{"formula": "Ni6Sc2O9", "sg": "P-31m, #162", "xc": "HSE06", "maximum magnetic moment on an individual atom [μ_B]": 1.68, "μ_0M_s [T]": 0.00, "energy by which FM order is favored over the best competing order [meV per magnetic atom]": -52}
{"formula": "CsSc6Te8", "sg": "P-3", "xc": "r2SCAN", "maximum magnetic moment on an individual atom [μ_B]": 0.24, "μ_0M_s [T]": 0.05, "absolute DOS spin polarization at EF [%]": 76, "energy by which FM order is favored over the best competing order [meV per magnetic atom]": 15}
{"formula": "Mn4FeCo3", "sg": "Immm, #71", "xc": "r2SCAN", "maximum magnetic moment on an individual atom [μ_B]": 3.27, "μ_0M_s [T]": 0.00, "absolute DOS spin polarization at EF [%]": 0.00, "energy by which FM order is favored over the best competing order [meV per magnetic atom]": -126}
{"formula": "Mn2Fe2BAs2", "sg": "I4/m, #87", "xc": "r2SCAN", "maximum magnetic moment on an individual atom [μ_B]": 2.95, "μ_0M_s [T]": 1.36, "absolute DOS spin polarization at EF [%]": 7, "energy by which FM order is favored over the best competing order [meV per magnetic atom]": 86.4}
{"formula": "Bi31MoAs16SeS31", "sg": "Pm, #6", "xc": "r²SCAN+rVV10", "remark": "the magnetic order is undecided", "maximum magnetic moment on an individual atom [μ_B]": 1.91, "μ_0M_s [T]": 0.02, "energy by which FM order is favored over the best competing order [meV per magnetic atom]": 0.0}
{"formula": "GdAg7Mn7InF48", "sg": "P1", "xc": "r²SCAN+U", "remark": "the magnetic order is undecided", "maximum magnetic moment on an individual atom [μ_B]": 6.83, "μ_0M_s [T]": 0.29, "energy by which FM order is favored over the best competing order [meV per magnetic atom]": -11}
{"formula": "CaHo4N4", "sg": "P2/m", "xc": "r2SCAN", "remark": "4f moments left out; the magnetic order is undecided", "maximum magnetic moment on an individual atom [μ_B]": 0.04, "μ_0M_s [T]": 0.04, "absolute DOS spin polarization at EF [%]": 47}
{"formula": "ordered YW0.125Mo0.875O3", "sg": "P1, #1", "xc": "r²SCAN+U", "maximum magnetic moment on an individual atom [μ_B]": 1.67, "μ_0M_s [T]": 0.00, "energy by which FM order is favored over the best competing order [meV per magnetic atom]": -62}
{"formula": "MnIrTe", "sg": "F-43m, #216", "xc": "r2SCAN", "maximum magnetic moment on an individual atom [μ_B]": 3.97, "μ_0M_s [T]": 0.81, "absolute DOS spin polarization at EF [%]": 81, "energy by which FM order is favored over the best competing order [meV per magnetic atom]": 19}
{"formula": "Mn3Fe2Ge2Si", "sg": "Cmcm, #63", "xc": "r2SCAN", "maximum magnetic moment on an individual atom [μ_B]": 3.37, "μ_0M_s [T]": 1.56, "absolute DOS spin polarization at EF [%]": 44, "energy by which FM order is favored over the best competing order [meV per magnetic atom]": 27}
{"formula": "Co7Ge2", "sg": "P-3m1", "xc": "r2SCAN", "maximum magnetic moment on an individual atom [μ_B]": 1.98, "μ_0M_s [T]": 1.26, "absolute DOS spin polarization at EF [%]": 53, "energy by which FM order is favored over the best competing order [meV per magnetic atom]": 85}
{"formula": "CuMgO2", "sg": "Cmme, #67", "xc": "r²SCAN+U", "maximum magnetic moment on an individual atom [μ_B]": 0.62, "μ_0M_s [T]": 0.00, "energy by which FM order is favored over the best competing order [meV per magnetic atom]": -101}